Formula, Space group, System, Functional, Result
rhombohedral cadmium metastannate, -, -, perturbation theory (r2SCAN), AMSET input high-frequency relative permittivity 4.3
In5P3Te3, Pmm2, -, r2SCANh, total magnetic moment per atom 0.00 μB/atom
zincospiroffite (Zn2Te3O8), -, -, r2SCAN, crystal density 5.54 g/cm^3; decomposition energy ΔE_d (compound minus competing phases) -15 meV per atom; cohesive energy (E_coh) 3.78 eV per atom
Al5 Ti4, I4/mmm, -, r2SCAN, crystal density 3.76 g/cm^3; decomposition energy ΔE_d (compound minus competing phases) 65 meV per atom; cohesive energy (E_coh) 4.46 eV per atom; N(E_F) 0.78 per eV per atom
Cr4 La1 Mn3 O12, Im-3, -, r2SCAN, modulus of elasticity in shear 113 GPa; Young's modulus 289 GPa
Hf3SiC, Cmcm, -, "Eliashberg theory (on r2SCAN's linear response, with PBEsol's spin-orbit correction)", "electronic heat capacity coefficient calculated with r2SCAN, after any correction for spin-orbit interaction 7.92 mJ/(mol K²); superconducting transition temperature from anisotropic Eliashberg theory in r2SCAN, including any correction for spin-orbit coupling 0.4 K; EPC constant λ 0.41; r2SCAN superconducting transition temperature from isotropic Eliashberg theory including any spin-orbit correction 0.4 K; clean-limit λ_L (r2SCAN, SOC-corrected where applicable) 58 nm; clean-limit coherence length (r2SCAN, with any SOC correction) 1102 nm"
O10 Sn4 Ti1, P-1, (112)-oriented surface, r2SCAN+rVV10, IP 7.63 eV
Au3 Ca2 In5, Cmc21, -, r2SCAN+rVV10, volume 22.8 Å³/atom
Hf2 Mg1, I4/mmm, -, r2SCAN, crystal density 9.31 g/cm^3; decomposition energy ΔE_d (compound minus competing phases) 18 meV per atom; cohesive energy (E_coh) 4.80 eV per atom; N(E_F) 0.43 per eV per atom
ordered ZnTe0.5S0.5, P-4m2, -, HSE06, calculated smallest valence-to-conduction band separation at the same k-point 1.93 eV
Al1 As1 Se1 Zn1, Cc, temperature: 300, r2SCAN+rVV10, "lattice thermal conductivity along the c axis at 300 K (BTE, r2SCAN) 12.51 W m-1 K-1; isotope effect P = κ_pure/κ_nat − 1 on the lattice thermal conductivity at 300 K in vdW-corrected r2SCAN 1.67 %"
As6 Ca5 Ga2, Pbam, "gap: HSE06, wavelength: 1100, thickness: 500", "an independent-particle absorption spectrum (r2SCAN, shifted to HSE06's gap)", calculated absorption onset relative to the band gap 0.62 eV; optical constant n at 1100 nm 3.40; Δn(1100 nm) 0.361
Bi4 O7, P-1, (110)-oriented surface, r2SCAN, IP 5.18 eV
Cu8 O23 Sr16, P-1, -, r2SCAN+U, volume 14.8 Å³/atom
C5 Ta2 Zr3, C2/m, -, r2SCAN, bulk elastic modulus 272 GPa
Bi6 Mo1 O12, R-3, -, r2SCAN+rVV10, highest AO figure of merit for longitudinal acoustic waves 109.04 10⁻¹⁵ s³/kg; largest Brillouin scattering figure of merit n⁷p²/ρv 2041.9 10⁻⁹ m² s/kg; pressure dependence of the mean index of refraction d⟨n⟩/dP 20.99 10⁻³ per GPa; maximum stress-optic coefficient 64.6 per TPa